Formula; Symmetry; Method; Δn(ω→0) in the IPA; Static refractive index in the independent-particle approximation
LiBaSb; P63/mmc; r2SCAN+rVV10 with independent particles and G0W0's gap, at long wavelengths; 0.136; 2.79
HfSnTe4; Pmn2_1, #31; r2SCAN+rVV10 with independent particles and r2SCAN+rVV10's gap, at long wavelengths; 0.637; 3.56
Cd2WS4Cl2; C222, #21; r2SCAN+rVV10 with independent particles and HSE06's gap, at long wavelengths; 0.075; 2.29
AgNbMoO6; Ima2; r2SCAN with independent particles and HSE06's gap, at long wavelengths; 0.191; 2.14
HfZrO2Se2; R3m; r2SCAN with independent particles and HSE06's gap, at long wavelengths; 0.184; 2.61
In2Nb3Br9; C2/m, #12; r2SCAN+rVV10 with independent particles and HSE06's gap, at long wavelengths; 0.023; 2.75
rhombohedral CsGeI3; -; r2SCAN+rVV10 with independent particles and HSE06's gap, at long wavelengths; 0.018; 2.61
Na4HgP2; R-3m, #166; r2SCAN+rVV10 with independent particles and r2SCAN+rVV10's gap, at long wavelengths; 0.880; 2.52
K2In2SiS4; P2_1, #4; r2SCAN with independent particles and HSE06's gap, at long wavelengths; 0.173; 2.32
NaCa2BiH2; Cmcm; r2SCAN with independent particles and r2SCAN's gap, at long wavelengths; 0.157; 2.74
Li2GeSeS2; Cmc21; r2SCAN+rVV10 with independent particles and HSE06's gap, at long wavelengths; 0.073; 2.20
Cd2Cl5(CN); Cm, #8; r2SCAN+rVV10 with independent particles and HSE06's gap, at long wavelengths; 0.510; 1.78
K2ZnPF; P6_3/mmc, #194; r2SCAN+rVV10 with independent particles and HSE06's gap, at long wavelengths; 0.446; 2.18
LiNbMoO6; Pc, #7; r2SCAN with independent particles and HSE06's gap, at long wavelengths; 0.121; 2.27
Ba5Hf3Sb2O15; C2/m, #12; r2SCAN with independent particles and HSE06's gap, at long wavelengths; 0.026; 2.07
Cs2SeI6; Fm-3m, #225; r2SCAN+rVV10 with independent particles and r2SCAN+rVV10's gap, at long wavelengths; 0.000; 2.89